Computed values

compound & symmetry & functional & result \\
\hline
Y5Ag2Sb & I4/mcm & r2SCAN & ħω_p (intraband, unscreened) 2.08 eV; smallest principal Drude plasma energy ħω_p 1.91 eV; energy of the lowest plasmon mode 12.99 eV; −ε′/ε″ (633 nm) 0.37; fraction of incident sunlight absorbed by an opaque specimen 45 %; visible light transmittance of a 10 nm film 42 % \\
Ni$_{2}$MnPtO$_{8}$ & P2/m, No. 10 & r2SCAN+U & Mn quadrupolar coupling magnitude 25.3 MHz; highest NQR transition frequency for Mn 7.45 MHz \\
LaCu$_{10}$In & Pmmm, No. 47 & r2SCAN & partial DOS of La 5d states at E$_{F}$ per eV and La atom 0.95; partial DOS of La 4f states at E$_{F}$ per eV and La atom 0.089; partial DOS of Cu 3d states at E$_{F}$ per eV and Cu atom 0.10; partial DOS of In 5s states at E$_{F}$ per eV and In atom 0.12; partial DOS of In 5p states at E$_{F}$ per eV and In atom 0.74 \\
Ca$_{2}$Rh$_{3}$Au & R$\bar{3}$m, No. 166 & r2SCAN & plasma energy ħω_p 3.31 eV; square root of the mean-square Fermi velocity 3.62 ×10⁵ m/s; ρλ 19.0 ×10⁻¹⁶ Ω m²; minimum unscreened plasma frequency 1.82 eV; Drude plasma energy (maximum over directions) 3.84 eV; ρλ along the most favorable axis 14.5 ×10⁻¹⁶ Ω m² \\
Tl3PbMn2Cl9 & P-3m1 & r2SCAN+U+rVV10 & effective mass of holes in the a–b plane 2.2 m_0; m$_{h}$* (∥ c) 4.7 m_0 \\
Rh$_{2}$Ga$_{3}$ & I4/mmm, No. 139 & r2SCAN & optical reflectivity R at 450 nm 46 %; optical reflectivity R at 550 nm 42 %; optical reflectivity R at 633 nm 43 %; optical reflectivity R at 650 nm 44 % \\
Sr$_{3}$TiIrO$_{7}$ & I4mm, No. 107 & r2SCAN & Ti 3d orbital occupancy per atom 2.0; occupied Ti 3d band center relative to the Fermi level -4.79 eV; Ir 5d orbital occupancy per atom 6.7; occupied Ir 5d band center relative to the Fermi level -4.20 eV; O 2p orbital occupancy per atom 5.1; occupied O 2p band center relative to the Fermi level -3.95 eV \\
ScPt$_{2}$Zn & Pmmn, No. 59 & r2SCAN & density of electronic states at ε$_{F}$ 0.37 per eV per atom \\